DFT results

Si-doped InP (F-43m, 6.1×10²⁰ cm⁻³, 3.12% of P sites substituted), ordered doping with neutral centers, lattice parameters constrained to undoped r2SCAN+rVV10 values, excluding spin-orbit coupling by DFT (r2SCAN) (remark: not checked against measurements) → band velocity relative to the undoped band's (corrected for the array's band folding, at the Fermi surface) 1, spectral weight kept by the unfolded band (at the Fermi surface) 78 %, share of the band on Si (at the Fermi surface) 7.4 %, share of the band on the replaced atom before doping (at the Fermi surface) 2.3 %
crystalline silicon (Fd-3m) with 7.7×10²⁰ cm⁻³ of bismuth impurities occupying 1.56% of the lattice sites, neutral dopants arranged periodically, fixed undoped r2SCAN cell, without spin-orbit interaction by TASK on r2SCAN geometries (remark: not checked against measurements; the mass is rough, as the band is strongly mixed) → band velocity relative to the undoped band's (corrected for the array's band folding, at the Fermi surface) 0.98
C-doped InAs (F-43m, 2.8×10²⁰ cm⁻³, 1.56% of In sites substituted), ordered doping with neutral centers, lattice parameters constrained to undoped r2SCAN+rVV10 values, excluding spin-orbit coupling by TASK on r2SCAN geometries (remark: not checked against measurements; its carriers are neither clearly free nor bound) → band velocity relative to the undoped band's (corrected for the array's band folding, conduction band, at the level that one electron per dopant would reach) 0.89, spectral weight kept by the unfolded band (conduction band, at the level that one electron per dopant would reach) 77 %, share of the band on C (conduction band, at the level that one electron per dopant would reach) 2.1 %, share of the band on the replaced atom before doping (conduction band, at the level that one electron per dopant would reach) 0.9 %
SiC (polytype 3C, space group F-43m, dopant P, C-site dopant occupancy 3.12%, concentration 1.5×10²¹ cm⁻³), neutral dopants arranged periodically, fixed undoped r2SCAN cell, without spin-orbit interaction by TASK on r2SCAN geometries (remark: not checked against measurements) → band velocity relative to the undoped band's (corrected for the array's band folding, at the Fermi surface) 1, spectral weight kept by the unfolded band (at the Fermi surface) 92 %, share of the band on P (at the Fermi surface) 3.3 %, share of the band on the replaced atom before doping (at the Fermi surface) 0.9 %
crystalline germanium (Fd-3m) with 6.8×10²⁰ cm⁻³ of gallium impurities occupying 1.56% of the lattice sites, periodic neutral impurities, r2SCAN lattice of the undoped host, spin-orbit coupling neglected, conduction band minimum taken at the L point by LAK on r2SCAN geometries (remark: not checked against measurements) → band velocity relative to the undoped band's (corrected for the array's band folding, at the Fermi surface) 1, spectral weight kept by the unfolded band (at the Fermi surface) 96 %, share of the band on Ga (at the Fermi surface) 3.0 %, share of the band on the replaced atom before doping (at the Fermi surface) 1.6 %
Si3Ge (P-4m2) with Ga on 2.08% of the Ge sites (2.5×10²⁰ cm⁻³), ordered alloy, periodic array of neutral dopants, at the undoped r2SCAN lattice, no spin-orbit coupling by TASK on r2SCAN geometries (remark: not checked against measurements) → band velocity relative to the undoped band's (corrected for the array's band folding, at the Fermi surface) 0.99, spectral weight kept by the unfolded band (at the Fermi surface) 95 %, share of the band on Ga (at the Fermi surface) 2.2 %, share of the band on the replaced atom before doping (at the Fermi surface) 0.7 %
F-doped In2O3 (Ia-3, 4.17% of O sites substituted, 1.9×10²¹ cm⁻³), neutral dopants arranged periodically, fixed undoped r2SCAN cell, without spin-orbit interaction by HSE06 on r2SCAN geometries (remark: not checked against measurements) → band velocity relative to the undoped band's (corrected for the array's band folding, at the Fermi surface) 1.02, spectral weight kept by the unfolded band (at the Fermi surface) 98 %, share of the band on F (at the Fermi surface) 1.0 %, share of the band on the replaced atom before doping (at the Fermi surface) 2.0 %
4H-SiC (space group P6₃mc) with 1.56% of the C atoms replaced by Al (7.6×10²⁰ cm⁻³), neutral dopant in a periodic supercell, hexagonal site with 4 Si neighbors, undoped r2SCAN lattice parameters, 3m site symmetry, without SOC by TASK on r2SCAN geometries (remark: not checked against measurements; another form is close in energy, and other methods may prefer it) → band velocity relative to the undoped band's (corrected for the array's band folding, valence band, at the level that one hole per dopant would reach) 0.92, spectral weight kept by the unfolded band (valence band, at the level that one hole per dopant would reach) 80 %, share of the band on Al (valence band, at the level that one hole per dopant would reach) 0.3 %, share of the band on the replaced atom before doping (valence band, at the level that one hole per dopant would reach) 1.2 %